Calculated properties

According to binary-encounter-Bethe (BEB) theory on G0W0 levels//ωB97X-D3(BJ), gaseous PbH3 (name: lead trihydride) (remark: this method missed its lab check; too low, as an outer core shell is left out) has a maximum total electron-impact ionization cross section of 6.16 Å². According to binary-encounter-Bethe (BEB) theory on G0W0 levels//ωB97X-D3(BJ), gaseous Si(O)HMe (name: hydrido(methyl)oxosilicon) (remark: this method missed its lab check) has a maximum total electron-impact ionization cross section of 8.24 Å².